Calculated properties

Calculations on thermal ALD of Ir on Ir(211) from Ir(EtCp)(chd), then O2 (doses: 10 Pa for 2 s then 100 Pa for 10 s, with 5 s purges, chd: 1,3-cyclohexadiene) with a mean-field microkinetic model on RPBE//rev-vdW-DF2 (worse than guessing on published processes) (remark: this model missed its lab check; every site acts as a step edge in the model; the precursor already loosens a ligand as it lands; the model has no sink for the precursor's carbon, so any that stays limits growth; crowding rests on a rough rule; self-limited growth; not yet steady) yield a net Ir deposition per ALD cycle at 100 °C of 0.58 atoms/nm².